Compound & Theory & Remark & Step-edge diffusion hop rate per path along the lower side of the step at 25 °C [s⁻¹] & Step-edge diffusion hop rate per path along the lower side of the step at 100 °C [s⁻¹] & Step-edge diffusion hop rate per path along the lower side of the step at 250 °C [s⁻¹] & Step-edge diffusion hop rate per path along the lower side of the step at 400 °C [s⁻¹] \\
\hline
a single Ti adatom at a B step (with a triangular microfacet) of Ir(111) & transition-state theory on PBEsol with r2SCAN+rVV10's prefactor & the same calculation in r2SCAN+rVV10 missed its lab check on barriers & 1.9e+06 & 3.1e+07 & 7.6e+08 & 4.4e+09 \\
Pd/Pt(100), single adatom at a close-packed step & transition-state theory on RPBE with r2SCAN+rVV10's prefactor & the same calculation in r2SCAN+rVV10 missed its lab check on barriers & 83000 & 2.9e+06 & 1.7e+08 & 1.6e+09 \\
lone Zr adatom at a square-microfaceted A step on Cu(111) & transition-state theory on RPBE with r2SCAN+rVV10's prefactor & the same calculation in r2SCAN+rVV10 missed its lab check on barriers; the adatom is metastable, as it's lower once it enters or rearranges the surface & 7.1e+08 & 3.6e+09 & 2.3e+10 & 6.4e+10 \\
single Al atom adsorbed at the B step edge (triangular microfacet) of Zn(0001) & transition-state theory on RPBE with r2SCAN+rVV10's prefactor & the same calculation in r2SCAN+rVV10 missed its lab check on barriers; the adatom is metastable, as it's lower once it enters or rearranges the surface & 2.4e+09 & 1.1e+10 & 5.8e+10 & 1.5e+11 \\
single Ta atom adsorbed at the B step edge (triangular microfacet) of Re(0001) & transition-state theory on r2SCAN+rVV10 & this method missed its lab check on barriers & 980000 & 1.8e+07 & 4.9e+08 & 3.1e+09 \\